Calculations on an O vacancy holding one H (charge 0; as H on metal; the missing O was bonded to 1 In, 1 Ga and 1 Zn; nearest metals Ga at 1.7 Å, Zn at 2.2 Å, In at 2.3 Å, Ga at 2.8 Å and Ga at 3.3 Å) in amorphous InGaZnO4 of low density (5.53 g/cm³) with DFT (r2SCAN) (remark: not checked against measurements; a learned potential made the glass; it may ionize in a larger cell; this form is never the stable one in HSE06) yield an RMS field spread σ$_B$ of the whole In, Ga and H EPR hyperfine pattern about its center of gravity of 706.9 mT, an rms width of the whole ESR spectrum from In, Ga and H hyperfine coupling with the dominant nucleus omitted of 41.0 mT and a spin delocalization (participation ratio, fraction of the ~170-atom cell) of 0.039.